r²SCAN predicts that Ag₃LaSr₂ (Cmmm) has a spectral extent of optical hyperbolicity of 0.00 eV and an average imaginary part of the interband relative permittivity (800–2500 nm) of 23.
r2SCAN+rVV10 gives Ag₂CdCl₉Cs₃ (P3̄m1) a spectral extent of optical hyperbolicity of 0.00 eV and an average imaginary part of the interband relative permittivity (800–2500 nm) of 6.7.
r²SCAN gives Nb14WSb (Cmmm) a spectral extent of optical hyperbolicity of 0.00 eV and an average imaginary part of the interband relative permittivity (800–2500 nm) of 58.
r²SCAN predicts that B₂Ni₇Sc₃ (R3̄m) has a spectral extent of optical hyperbolicity of 0.00 eV and an average imaginary part of the interband relative permittivity (800–2500 nm) of 42.
r²SCAN predicts that TiV2 (P63/mmc) has a spectral extent of optical hyperbolicity of 0.00 eV and an average imaginary part of the interband relative permittivity (800–2500 nm) of 55.
r²SCAN gives Sr2MgAu3In4 (P-4m2) a spectral extent of optical hyperbolicity of 0.00 eV and an average imaginary part of the interband relative permittivity (800–2500 nm) of 23.
r²SCAN gives In₄Mg₅Zn₂ (Pbam) a spectral extent of optical hyperbolicity of 0.00 eV and an average imaginary part of the interband relative permittivity (800–2500 nm) of 74.
r²SCAN predicts that Ga₁₄SnZn (P4/mmm) has a spectral extent of optical hyperbolicity of 0.00 eV and an average imaginary part of the interband relative permittivity (800–2500 nm) of 67.